Calculated properties

[r2SCAN+rVV10] CoS2 (100) grown on Cu2ZnSnSe4 (100) (remark: this method failed a lab check: work of separation): interfacial work of separation = 0.626 J m⁻²
[r2SCAN with HSE06 band edges] Ni3Si–Si (110) interface: n-type SBH = 0.479 eV, p-type SBH = 0.640 eV
[r2SCAN+rVV10 with HSE06 band edges] SnSe/PtSeS bilayer (remark: unreliable, as it has next to no gap; this method failed a lab check: barrier for holes): valence band offset Ev(PtSeS) − Ev(SnSe) = -1.52 eV
[r2SCAN+rVV10] monolayer MoSSe (Se side down) on Pb(111): unrelaxed interfacial cleavage energy = 0.413 J m⁻², vertical separation dz at the interface = 3.38 angstrom, WF of the contact = 3.87 eV, change in E_vac after adding the 2D layer = 1.12 eV
[r2SCAN+rVV10] BaMg2As2 (0001) grown on AgAlS2 (110): interfacial work of separation = 0.950 J m⁻², d_min (film–substrate) = 2.36 angstrom, interface dipole Δ = -1.64 eV
[r2SCAN+rVV10] MoTeS on Mo0.25W0.75Se2: binding energy between the layers = 17.6 meV Å⁻², interfacial distance = 3.43 angstrom, interface dipole Δ = 0.0882 eV
[r2SCAN+rVV10 with HSE06 band edges] PtSSe/HfNBr bilayer: conduction band offset Ec(PtSSe) − Ec(HfNBr) = 0.160 eV
[r2SCAN+rVV10 with HSE06 band edges] hexagonal C (0001) on SrAs (10-10) (remark: this method failed a lab check: a barrier's change between two metals on one substrate): n-type SBH = 0.0643 eV, p-type SBH = 0.507 eV
[r2SCAN+rVV10 with HSE06 band edges] AlAs (110)/ScAlO3 (100) heterojunction: valence band offset Ev(AlAs) − Ev(ScAlO3) = 3.03 eV, conduction band offset Ec(AlAs) − Ec(ScAlO3) = -1.53 eV
[r2SCAN+rVV10 with HSE06 band edges] 1L MoSe2/W (100) interface (remark: the sheet didn't stay whole; this method failed a lab check: a barrier's change between two contacts, against spectra): n-type SBH = 0.819 eV, p-type SBH = 0.986 eV
[r2SCAN+rVV10] Pm-3m TiRu(100) on Fm-3m LaSe(100): interfacial work of separation = 2.55 J m⁻², d_min (film–substrate) = 2.75 angstrom, V_CPD = 1.57 eV
[r2SCAN+rVV10] Ag (100) grown on Ba4As2O (001): d_min (film–substrate) = 2.81 angstrom, interface dipole Δ = 1.76 eV
[r2SCAN+rVV10] Pm-3m FeNi3(100) on Fm-3m Cu(100), fit 2: interfacial work of separation = 4.79 J m⁻², d_min (film–substrate) = 2.49 angstrom, V_CPD = 0.128 eV
[r2SCAN+rVV10] LuPd (110) grown on MnSb (10-10): interfacial work of separation = 1.84 J m⁻², d_min (film–substrate) = 2.64 angstrom, V_CPD = -1.11 eV
[r2SCAN+rVV10] P-3m1 Li2CeN2(0001) on Pnma SrY2O4(100): interfacial work of separation = 1.39 J m⁻², d_min (film–substrate) = 1.82 angstrom, interface dipole Δ = 0.622 eV
[r2SCAN+rVV10] ZnSiAs2 (110) grown on GdGaO3 (100): interfacial work of separation = 1.51 J m⁻², d_min (film–substrate) = 1.72 angstrom, interface dipole Δ = 1.41 eV
[r2SCAN with HSE06 band edges] interface between HfLu and a-Al2O3 (remark: a learned potential made the glass; doubtful): p-type SBH = 4.88 eV
[r2SCAN+rVV10 with HSE06 band edges] P63/mmc C(0001) on P21/c Ba2TiO4(001) (remark: this method failed a lab check: a barrier's change between two metals on one substrate): n-type SBH = 4.71 eV, p-type SBH = 1.06 eV
[r2SCAN+rVV10] Ta (110) grown on Pd7Se4 (110): interfacial work of separation = 4.01 J m⁻², d_min (film–substrate) = 2.63 angstrom, V_CPD = -0.0684 eV
[a dielectric-dependent hybrid + spin-orbit coupling] interface of β-Al1.25In0.25Ga0.5O3 with β-(AlxGa1−x)2O3 (x = 0.625) on a (−201) β-Al1.25Ga0.75O3 substrate (remark: this method failed a lab check: barrier for holes): valence band offset Ev(β-Al1.25In0.25Ga0.5O3) − Ev(β-Al1.25Ga0.75O3) = 0.304 eV
[r2SCAN+rVV10 with HSE06 band edges] Au (111) on KNO3 (11-20) (remark: this method failed a lab check: a barrier's change between two metals on one substrate): n-type SBH = 2.13 eV, p-type SBH = 2.93 eV
[r2SCAN+rVV10] Im-3m Nb(110) on P63mc AlN(10-10): d_min (film–substrate) = 2.13 angstrom, interface dipole Δ = 0.944 eV
[r2SCAN+rVV10] Al (100) grown on Mo2B (001): interfacial work of separation = 4.50 J m⁻², d_min (film–substrate) = 2.60 angstrom, V_CPD = -0.663 eV
[r2SCAN+rVV10 with HSE06 band edges] Cu2WS4 (001)/SrWO4 (001) heterojunction: valence band offset Ev(Cu2WS4) − Ev(SrWO4) = 1.46 eV, conduction band offset Ec(Cu2WS4) − Ec(SrWO4) = -2.19 eV